DFT results

PBEsol+U gives Mn2SeSO8 (space group Amm2) (without spin polarization) an energy referenced to the solution from a ferromagnetic initial guess of 4176 meV per Mn atom. LDA (VWN) gives ScMn6Sn6 (space group P6/mmm) ((10-11)-layered antiferromagnetic order) (remark: doubtful: it includes the strain energy of another functional's geometry) an energy referenced to the solution from a ferromagnetic initial guess of 168.1 meV per Mn atom. PBEsol predicts that MnPBr (space group Pca2_1) (without spin polarization) (remark: doubtful: it includes the strain energy of another functional's geometry) has an energy referenced to the solution from a ferromagnetic initial guess of 234.7 meV per Mn atom. LDA gives hexagonal MnPtGa ((10-10)-layered antiferromagnetic order) (remark: doubtful: it includes the strain energy of another functional's geometry) an energy referenced to the solution from a ferromagnetic initial guess of 52.97 meV per Mn atom. r2SCAN predicts that antiperovskite Mn3PdN (space group Pm-3m) ((111)-layered antiferromagnetic order) (remark: doubtful: it includes the strain energy of another functional's geometry) has an energy referenced to the solution from a ferromagnetic initial guess of 125.2 meV per Mn atom. PBE gives defect chalcopyrite manganese thiogallate ((001)-layered antiferromagnetic order) (remark: doubtful: it includes the strain energy of another functional's geometry) an energy referenced to the solution from a ferromagnetic initial guess of -2.96 meV per Mn atom. r2SCAN gives antiperovskite Mn3GaC (space group Pm-3m) (spins alternating (111) planes) (remark: doubtful: it includes the strain energy of another functional's geometry) an energy referenced to the solution from a ferromagnetic initial guess of -27.00 meV per Mn atom. PBE gives Mn3GaN (manganese gallium nitride) (space group Pm-3m) (without spin polarization) (remark: doubtful: it includes the strain energy of another functional's geometry) an energy referenced to the solution from a ferromagnetic initial guess of 128.8 meV per Mn atom.